Calculated properties

Formula, Space group, Case, experiment, Functional, Remark, Result
Mg3Cd2ZnSe6, P3m1, -, -, DFT (LDA), -, volume 25.2 Å³/atom
Bi1 O5 Rb1 Sr2, "Immm, No. 71", -, -, DFT-PBEsol, -, volume 17.1 Å³/atom
nickel(II) oxide, "R3m, No. 160", -, -, hybrid DFT (HSE06), -, magnetic moment 1.00 μB/atom
As3 Mo2, "C2/m, No. 12", "(001) biaxial strain, ε_∥ = +1.6%, ε_⊥ = 0", -, DFT-PBEsol, -, "density of states within about 0.2 eV of the Fermi level 0.403 states/eV per atom; energy relative to the unstrained cell 8.097 meV/atom; mean in-plane stress, positive in tension 4.570 GPa"
N2 Sc4 Te3, "Pnma, No. 62", +1.5% uniaxial deformation along [100], -, DFT (r2SCAN), -, "energy relative to the unstrained cell 1.372 meV/atom; uniaxial stress, positive in tension 1.273 GPa"
BaCuSn3, I4mm, -, -, SevenNet-l3i5 (machine-learned potential), -, elastic constant C44 9.30 GPa; Poisson's ratio (Hill average) 0.397; longitudinal speed of sound in a polycrystal 2.874 km/s; transverse speed of sound in a polycrystal 1.187 km/s; elastic Debye temperature 132.4 K
gallium arsenate, "P2_1/c, No. 14", -, -, TASK, -, calculated band gap 2.52 eV
PuRuB4, Cmmm, -, -, hybrid DFT (HSE06), not the ground state, calculated band gap 0.00 eV
Ba1 Hg2 P2 Sr1, "P-3m1, No. 164", -, -, DFT (r2SCAN), -, density 6.973 g/cm³; mean distance to the nearest neighbour 2.874 Å; lattice constant a 4.469 Å; lattice constant c 9.474 Å; mean distance from the Hg site to its 3 nearest neighbours 2.670 Å
Ag6 As1 P1 S6, "R3, No. 146", at p = 0.5 GPa, -, DFT (r2SCAN), -, calculated smallest direct gap 1.890 eV
Bi1 I1 Sr2, "R-3m, No. 166", P2/m atomic arrangement with 50% mixed pairs, -, WC, -, calculated band gap 1.09 eV
Hg1 Mg2 Se1 Te4 Zn2, "Cm, No. 8", -, -, PBE0-1/3, -, calculated smallest direct gap 2.238 eV
N2 Nb1 Ru1 Zr1, "R3m, No. 160", -3% uniaxial deformation along [0001], -, DFT (r2SCAN), -, volume 12.3 Å³/atom
Al4 As1 Ga2 P5, "P3m1, No. 156", under biaxial strain of -4.5% in the (0001) plane, -, hybrid DFT (HSE06), -, strain normal to the (0001) plane 2.323 %
Cr1 Ni2 Sn1, "Pm-3m, No. 221", -, -, MACE-MPA-0 (machine-learned potential), not the ground state, shear modulus (Hill average) 33.84 GPa; Young's modulus (Hill average) 93.39 GPa; elastic constant C11 158.2 GPa; elastic constant C12 114.9 GPa; elastic constant C44 45.67 GPa; Poisson's ratio (Hill average) 0.380
K1 Na1 O4 Zn3, "Cm, No. 8", under biaxial strain of +1.5% in the (001) plane, -, DFT (r2SCAN), -, longest distance from Zn to its first shell of neighbours 2.037 Å; strain normal to the (001) plane -1.939 %
Ag1 Se3 Sr1 Y1, "Cmcm, No. 63", -, -, MACE-MPA-0 (machine-learned potential), without LO-TO splitting, highest zone-center phonon 186 cm-1
Ni1 Pt6 Rh4 Ru1, "P-1, No. 2", -, -, HSE12s, -, calculated band gap 0.00 eV
C1 F1 I3, "Pnma, No. 62", at p = 3 GPa, -, r2SCAN0, -, calculated smallest direct gap 3.528 eV
N5 Ta4, "I4/m, No. 87", -, -, SCAN+rVV10, -, density of states within about 0.2 eV of the Fermi level 0.165 states/eV per atom
In1 Ni1 Y1, "C2/m, No. 12", -, -, PET-OMat-S (machine-learned potential), -, elastic Debye temperature 250.8 K
Ag3PO4, P-43n, +2.25% biaxial strain in the (001) plane, "unstrained Ag3PO4 (cubic H2_1, P-43n): refractive index = 1.975 (at 589 nm)", PBE0, -, onset of strong absorption (10 per μm) 5.214 eV; reflectance at 589 nm 9.151 %; refractive index at 589 nm 1.867; extinction coefficient at 589 nm 0.000; refractive index at 193 nm 2.206; extinction coefficient at 193 nm 0.295
Cs1 Te4 Tl1 Y2, "P-6m2, No. 187", -, -, SG4, -, shear modulus (Hill average) 18.09 GPa; Young's modulus (Hill average) 45.61 GPa; elastic constant C11 49.84 GPa; elastic constant C12 19.73 GPa; elastic constant C13 22.04 GPa
ZnCl2, -, "sheet, +1.5% biaxial strain in its plane", -, DFT (r2SCAN), -, electron affinity 3.00 eV
C2 Hf1 Si1, "P-4m2, No. 115", -, -, hybrid DFT (HSE06), -, lowest optical phonon at the zone centre (negative if imaginary) 228.2 cm⁻¹
C12H18Cd2Cl4N6S2, P-1, -, -, PET-OMAD-S+D3(BJ) (machine-learned potential), -, formation energy -0.27 eV/atom
Ag4 Sc4 Se1 Te7, "R3m, No. 160", -, -, DFT (LDA), -, electron effective mass 0.55 m_e
Sc2 Se1 Si1, "R-3m, No. 166", -, -, WC, -, density of states within about 0.2 eV of the Fermi level 0.250 states/eV per atom; mean Fermi velocity 4.900 10⁵ m/s
silicon, "R-3m, No. 166", -, -, HISS+SOC, doubtful: it relaxed to a cell whose proportions differ from the given one's by over 8%, density of states within about 0.2 eV of the Fermi level 0.360 states/eV per atom; mean Fermi velocity 17.51 10⁵ m/s
Br5 Cs2 O1 Ta1, "I4mm, No. 107", at p = 1.5 GPa, -, hybrid DFT (HSE06), -, calculated band gap 2.98 eV
Ni2 Si2 Zr1, "I4/mmm, No. 139", under biaxial strain of +1% in the (001) plane, -, vdW-DF, -, density of states within about 0.2 eV of the Fermi level 0.554 states/eV per atom
Cs1 H6 Ta1, "R-3, No. 148", -, -, DFT (r2SCAN), -, formation energy 0.39 eV/atom